Calculated properties

Formula; Space group; Case; Functional; Remark; Result
Sc3Ag2; I4/mmm; -; GGA-PBEsol; -; formation energy -0.16 eV atom⁻¹
Ni3PdPt4Pb4; I4mm; -; r²SCAN; -; DOS within ~0.4 eV of EF 0.742 states/eV per atom
Ba2Au4Zn3Ga; P-4m2; -; r²SCAN+D4; -; DOS within ~0.2 eV of EF 0.412 states/eV per atom
ordered In0.6Al0.4As0.4Sb0.6; Cm; (001) plane strained biaxially by +2%, remaining dimensions unchanged; PET-OMAD-S (machine-learned potential); -; "strain-induced change in total energy 8.033 meV per atom; average in-plane stress (σxx + σyy)/2 (tensile > 0) 2.083 GPa"
HfSiC2; P63mc; -; PET-OMat-S (machine-learned potential); -; "arithmetic mean of the Voigt and Reuss shear moduli 56.63 GPa; VRH-averaged elastic modulus E 151.9 GPa; elastic constant C11 265.1 GPa; elastic constant C12 104.6 GPa; elastic constant C13 90.21 GPa; elastic constant C33 344.8 GPa"
Mn2IrCo2AuAl2; Imma; -; GGA-PBEsol; -; magnetic moment per atom 1.16 μB/atom
Rb2CsNbO4; I-42m; [001]–[100] shear strain: +3%; r²SCAN; doubtful; directionally averaged hole effective mass (harmonic mean) 2.985 m₀
D019 Fe3Ga; P63/mmc; spins up-up-down; HSE06; -; magnetic moment per atom 0.65 μB/atom